Calculated properties

We ran harmonic transition-state theory on RPBE//rev-vdW-DF2 on the reaction Al(CH3CH(CH2)CH3)3* → Al(CH3CH(CH2)CH3)2* + CH3CH(CH2)CH3* on Al/Ni-terminated NiAl(110) precovered with 1.2 acac per nm² (1.64 nm² cell, acac: acetylacetonate) (remark: the saddle has no imaginary mode on a rigid slab; may be too fast, as any rise to the separated fragments isn't counted; the reactant is unbound in this method, so this means little) and found that its log10 of the forward rate constant in s⁻¹ at 200 °C is 13.0, its log10 of the forward rate constant in s⁻¹ at 300 °C is 13.1 and its log10 of the forward rate constant in s⁻¹ at 400 °C is 13.1. When Mo(CO)2* dissociating to Mo(CO)* + CO* on Mo/Si-terminated tetragonal MoSi2 (110) is calculated with harmonic transition-state theory on optB88-vdW//rev-vdW-DF2 (remark: the same calculation in rev-vdW-DF2 missed its lab check on barriers), the log10 of the forward rate constant in s⁻¹ at 200 °C is 6.3, the log10 of the forward rate constant in s⁻¹ at 300 °C is 7.5, the log10 of the forward rate constant in s⁻¹ at 400 °C is 8.3 and the lg(k_rev/s⁻¹) at 300 °C, site-normalised, unit coverages is 10.3. When chlorine loss from adsorbed Ti(CH3)Cl3 (Ti(CH3)Cl3* → Ti(CH3)Cl2* + Cl*) on the Si-terminated C54-TiSi2(111) slab carrying 8.8 preadsorbed CH3/nm² (slab area 1.36 × 10⁻¹⁴ cm² per cell) is calculated with harmonic transition-state theory on RPBE//rev-vdW-DF2 (remark: the surface itself rearranges; an adsorbed state may be short-lived; it may split as it lands; the barrier may be too high, as the path starts above the reactants' lowest state; the layer rearranges into a higher form than its reference, and a lower one may exist; may include a further rebuilding of the surface; may be too fast, as any rise to the separated fragments isn't counted; the reactant is unbound in this method, so this means little), the log10 of the forward rate constant in s⁻¹ at 200 °C is -25.5, the log10 of the forward rate constant in s⁻¹ at 300 °C is -19.2 and the log10 of the forward rate constant in s⁻¹ at 400 °C is -14.7. We ran harmonic transition-state theory on rev-vdW-DF2 on O2* dissociation to 2 O* on PF3/Ru(0001) at a coverage of 2.9 PF3/nm² (slab area 1.02 × 10⁻¹⁴ cm² per cell) (remark: this method missed its lab check on clean surfaces' barriers; an adsorbed state may be short-lived; the saddle is mainly another motion than the bond's breaking) and found that its log10 of the forward rate constant in s⁻¹ at 200 °C is 10.0, its log10 of the forward rate constant in s⁻¹ at 300 °C is 10.4 and its log10 of the forward rate constant in s⁻¹ at 400 °C is 10.7. We ran harmonic transition-state theory on RPBE//rev-vdW-DF2 on the surface step Al(N(CH3)2)3* + CuCl* → Al(N(CH3)2)3Cl* + Cu* at θ-CuAl2 (101), Al/Cu termination (remark: the surface itself rearranges) and found that its log10 of the forward rate coefficient in s⁻¹ per surface site at 200 °C, for unit coverages of the reactants is -1.8, its log10 of the forward rate coefficient in s⁻¹ per surface site at 300 °C, for unit coverages of the reactants is 0.6, its log10 of the forward rate coefficient in s⁻¹ per surface site at 400 °C, for unit coverages of the reactants is 2.3 and its lg(k_rev/s⁻¹) at 300 °C, site-normalised, unit coverages is 4.3. We ran harmonic transition-state theory on rev-vdW-DF2 on the reaction Zn(iPr-amd)(C2H5)* → Zn(iPr-amd)* + C2H5* on Co(0001) (iPr-amd: N,N'-diisopropylacetamidinate) (remark: this method missed its lab check on barriers) and found that its log10 of the forward rate constant in s⁻¹ at 200 °C is 8.0, its log10 of the forward rate constant in s⁻¹ at 300 °C is 8.7, its log10 of the forward rate constant in s⁻¹ at 400 °C is 9.2, its lg(k_rev/s⁻¹) at 300 °C, site-normalised, unit coverages is 6.9 and its base-10 logarithm of the reactive sticking coefficient at 300 °C is 0.0. When the reaction Rh(Me-amd)(CO)2* → Rh(Me-amd)(CO)* + CO* on Rh(111) precovered with 11.4 Al per nm² (1.57 nm² cell, Me-amd: N,N'-dimethylacetamidinate) is calculated with harmonic transition-state theory on RPBE//rev-vdW-DF2 (remark: the surface itself rearranges; the layer rearranges into a higher form than its reference, and a lower one may exist; an adsorbed state may be short-lived; it may split as it lands; the layer has a lower arrangement that the search missed; the barrier may be far too high, as the path may not begin at the reactant's lowest pose; the search may have missed a lower arrangement of the layer; only an estimate, as no saddle converged; may be too fast, as any rise to the separated fragments isn't counted), the log10 of the forward rate constant in s⁻¹ at 200 °C is 4.7, the log10 of the forward rate constant in s⁻¹ at 300 °C is 6.0 and the log10 of the forward rate constant in s⁻¹ at 400 °C is 7.0. We ran harmonic transition-state theory on rev-vdW-DF2 on the breakdown of surface-bound SiCl2CH3 to adsorbed CH3 and SiCl2 fragments on (010)-oriented ScSi (Sc/Si surface termination, unit cell edges c < a < b) (remark: this method missed its lab check on barriers; only an estimate, as no saddle converged) and found that its log10 of the forward rate constant in s⁻¹ at 200 °C is 8.1, its log10 of the forward rate constant in s⁻¹ at 300 °C is 9.2, its log10 of the forward rate constant in s⁻¹ at 400 °C is 9.9 and its lg(k_rev/s⁻¹) at 300 °C, site-normalised, unit coverages is 9.6. When CH3OH* dissociation to CH3O* + H* on CH2CHCHCH2/Mo(110) with 1.8 CH2CHCHCH2 species/nm² (slab area 1.12 × 10⁻¹⁴ cm² per cell) is calculated with harmonic transition-state theory on RPBE//rev-vdW-DF2 (remark: the layer has a lower arrangement that the search missed), the log10 of the forward rate constant in s⁻¹ at 200 °C is 11.6, the log10 of the forward rate constant in s⁻¹ at 300 °C is 11.9, the log10 of the forward rate constant in s⁻¹ at 400 °C is 12.0 and the lg(k_rev/s⁻¹) at 300 °C, site-normalised, unit coverages is -0.9. We ran harmonic transition-state theory on r²SCAN+rVV10//rev-vdW-DF2 on the Al(acac)(CH3)2* → Al(acac)(CH3)* + CH3* step on nickel (111) (acac: acetylacetonate) (remark: the same calculation in rev-vdW-DF2 missed its lab check on barriers; a pose with a barely broken bond is lower; DFT didn't follow the whole path) and found that its log10 of the forward rate constant in s⁻¹ at 200 °C is 9.8, its log10 of the forward rate constant in s⁻¹ at 300 °C is 10.2 and its log10 of the forward rate constant in s⁻¹ at 400 °C is 10.5. When the dissociation of adsorbed CH3C(O)2CHC(CH3)O into adsorbed CH3C(O)2CHC(CH2)O and H on Ir(100) is calculated with harmonic transition-state theory on RPBE//rev-vdW-DF2, the log10 of the forward rate constant in s⁻¹ at 200 °C is 9.6, the log10 of the forward rate constant in s⁻¹ at 300 °C is 10.2, the log10 of the forward rate constant in s⁻¹ at 400 °C is 10.6 and the lg(k_rev/s⁻¹) at 300 °C, site-normalised, unit coverages is 4.0. We ran harmonic transition-state theory on optB88-vdW//rev-vdW-DF2 on the reaction CH3F* → CH3* + F* on Si-terminated Mo5Si3(110) (remark: the same calculation in rev-vdW-DF2 missed its lab check on barriers; a structure isn't fully relaxed) and found that its log10 of the forward rate constant in s⁻¹ at 200 °C is 6.5, its log10 of the forward rate constant in s⁻¹ at 300 °C is 7.5, its log10 of the forward rate constant in s⁻¹ at 400 °C is 8.3, its lg(k_rev/s⁻¹) at 300 °C, site-normalised, unit coverages is -7.6 and its base-10 logarithm of the reactive sticking coefficient at 300 °C is -4.4. We ran harmonic transition-state theory on optB88-vdW//rev-vdW-DF2 on the reaction Ru(chd)(CO)3* → Ru(CO)3* + chd* on Al-terminated RuAl(100) precovered with 16.1 H per nm² (1.61 nm² cell, chd: 1,3-cyclohexadiene) (remark: the same calculation in rev-vdW-DF2 missed its lab check on clean surfaces' barriers; a lower path may have been missed; only an estimate, as no saddle converged; may be too fast, as any rise to the separated fragments isn't counted) and found that its log10 of the forward rate constant in s⁻¹ at 200 °C is 2.4, its log10 of the forward rate constant in s⁻¹ at 300 °C is 4.6, its log10 of the forward rate constant in s⁻¹ at 400 °C is 6.1 and its log10 of the reactive sticking coefficient at 300 °C, neglecting site blocking by the layer is 0.0. When the reaction Ni(CH2CHCH2)(Cp)* → Ni(Cp)* + CH2CHCH2* on Ni/Si-terminated NiSi(111) precovered with 5.2 Cl per nm² (1.16 nm² cell) is calculated with harmonic transition-state theory on optB88-vdW//rev-vdW-DF2 (remark: the same calculation in rev-vdW-DF2 missed its lab check on clean surfaces' barriers; the layer rearranges into a higher form than its reference, and a lower one may exist; the search may have missed a lower arrangement of the layer; may be too fast, as any rise to the separated fragments isn't counted), the log10 of the forward rate constant in s⁻¹ at 200 °C is 2.2, the log10 of the forward rate constant in s⁻¹ at 300 °C is 3.9, the log10 of the forward rate constant in s⁻¹ at 400 °C is 5.0 and the log10 of the reactive sticking coefficient at 300 °C, neglecting site blocking by the layer is -6.0. When the bond-breaking step that turns adsorbed Hf(NH3)F2 into adsorbed Hf(NH3)F plus fluorine adatom on Hf/N-terminated HfN(100) is calculated with harmonic transition-state theory on r²SCAN+rVV10//rev-vdW-DF2 (remark: the same calculation in rev-vdW-DF2 missed its lab check on barriers), the log10 of the forward rate constant in s⁻¹ at 200 °C is -2.5, the log10 of the forward rate constant in s⁻¹ at 300 °C is -0.1, the log10 of the forward rate constant in s⁻¹ at 400 °C is 1.6 and the lg(k_rev/s⁻¹) at 300 °C, site-normalised, unit coverages is 8.1. When HfI4* + H* → HfI3* + HI* on the Si-terminated HfSi(210) surface (b < c < a) is calculated with harmonic transition-state theory on RPBE//rev-vdW-DF2, the log10 of the forward rate coefficient in s⁻¹ per surface site at 200 °C, for unit coverages of the reactants is -6.3, the log10 of the forward rate coefficient in s⁻¹ per surface site at 300 °C, for unit coverages of the reactants is -2.9, the log10 of the forward rate coefficient in s⁻¹ per surface site at 400 °C, for unit coverages of the reactants is -0.5 and the lg(k_rev/s⁻¹) at 300 °C, site-normalised, unit coverages is 6.0. We ran harmonic transition-state theory on rev-vdW-DF2 on the bond-breaking step that turns adsorbed SiHF3 into adsorbed SiHF2 plus fluorine adatom on Co/Si-terminated CoSi2(110) (remark: this method missed its lab check on barriers; it probably has a faster way to split) and found that its log10 of the forward rate constant in s⁻¹ at 200 °C is 1.8, its log10 of the forward rate constant in s⁻¹ at 300 °C is 3.5, its log10 of the forward rate constant in s⁻¹ at 400 °C is 4.6, its lg(k_rev/s⁻¹) at 300 °C, site-normalised, unit coverages is 1.0 and its base-10 logarithm of the reactive sticking coefficient at 300 °C is -10.1.